Calculated properties

crystal & symmetry & case & theory & remark & result \\
\hline
C14 Laves phase TiCr2 & - & biaxially strained by -1% in the (0001) plane & PET-OMat-S (machine-learned potential) & - & strain energy 2.343 meV atom⁻¹; direction-averaged in-plane stress σ_ip (positive for tension) -2.784 GPa \\
GdNbO4 & C2/c & +2% uniaxial strain along [010], other dimensions held & PET-OMat-S (machine-learned potential) & - & strain energy 3.006 meV atom⁻¹; axial stress under uniaxial loading (tensile positive) 3.506 GPa \\
tetragonal Mg2Sc2Li & I4/mmm, No. 139 & biaxially strained by +3% in the (100) plane & DFT (r2SCAN) & - & strain energy 7.933 meV atom⁻¹; direction-averaged in-plane stress σ_ip (positive for tension) 1.987 GPa \\
rhombohedral SnS2 & R-3m, No. 166 & biaxially strained by +0.5% in the (10-10) plane & r2SCAN+D3(BJ) & - & strain energy 0.243 meV atom⁻¹; direction-averaged in-plane stress σ_ip (positive for tension) 0.419 GPa \\
anosovite-type Ta3N5 & - & -3% strain applied along the [100] axis & DFT (r2SCAN) & - & strain energy 10.37 meV atom⁻¹; axial stress under uniaxial loading (tensile positive) -8.336 GPa \\
tetragonal Cd3Hg2S3Te2 & I-4m2, No. 119 & +1.2% strain applied along the [001] axis & DFT (r2SCAN) & - & strain energy 0.258 meV atom⁻¹; axial stress under uniaxial loading (tensile positive) 0.276 GPa \\
tetragonal Sc2ZnSb4 & P-4m2, No. 115 & biaxially strained by +0.8% in the (001) plane & vdW-DF2 & doubtful & strain energy 0.863 meV atom⁻¹ \\
orthorhombic MnAl6 & - & -2.25% strain applied along the [001] axis & PET-OMAD-S (machine-learned potential) & - & strain energy 3.240 meV atom⁻¹; axial stress under uniaxial loading (tensile positive) -3.166 GPa \\
tetragonal Ti3Co5Al2 & P4/mmm, No. 123 & biaxially strained by -1.2% in the (001) plane & DFT-PBEsol & - & strain energy 2.830 meV atom⁻¹; direction-averaged in-plane stress σ_ip (positive for tension) -2.482 GPa \\
Ba2HfO4 & I4/mmm & +1% biaxial strain in the (110) plane, other dimensions held & MACE-MPA-0 (machine-learned potential) & - & strain energy 2.782 meV atom⁻¹; direction-averaged in-plane stress σ_ip (positive for tension) 2.527 GPa \\
Pt2Mo-type VNi2 & - & shear strain of +4.5% between the [010] and [100] directions & MACE-MPA-0 (machine-learned potential) & - & strain energy 8.911 meV atom⁻¹; shear stress σ_s 5.483 GPa \\
Bi2InO4F & C2/m & +0.8% biaxial strain in the (001) plane & PBEsol+D3(BJ) & - & strain energy 1.126 meV atom⁻¹; direction-averaged in-plane stress σ_ip (positive for tension) 1.603 GPa \\
27H-SiC & P3m1, No. 156 & -0.5% strain applied along the [11-20] axis & MACE-MPA-0 (machine-learned potential) & - & strain energy 0.336 meV atom⁻¹; axial stress under uniaxial loading (tensile positive) -2.041 GPa \\
orthorhombic Ga4SnSb2Te & Fmm2, No. 42 & ε_biax = +2.4% in the (001) plane, all other strains zero & hybrid DFT (HSE06) & - & strain energy 12.85 meV atom⁻¹; direction-averaged in-plane stress σ_ip (positive for tension) 2.263 GPa \\
cubic Mg6Si2NF & Fm-3m, No. 225 & ε_biax = +1.6% in the (111) plane, all other strains zero & BLYP & - & strain energy 3.803 meV atom⁻¹; direction-averaged in-plane stress σ_ip (positive for tension) 2.177 GPa \\
monoclinic W5Te8 & C2/m, No. 12 & +1.5% strain applied along the [001] axis & PET-OMat-S (machine-learned potential) & - & strain energy 1.679 meV atom⁻¹; axial stress under uniaxial loading (tensile positive) 1.475 GPa \\